- amorphous phase of InGaZnO$_4$ (270 K/ps quench), O atom (bonded to 1 In, 1 Ga and 1 Zn; 2.83 Å from the defect) at an O vacancy (charge 0; the missing O was bonded to 2 In and 1 Ga; nearest metals Ga at 1.6 Å, In at 1.7 Å, In at 2.5 Å, In at 3.5 Å and In at 3.5 Å): LAK on r²SCAN geometries (remark: such values missed their lab check; a learned potential made the glass) ¹⁷O quadrupole coupling constant (C_Q) 4.93 MHz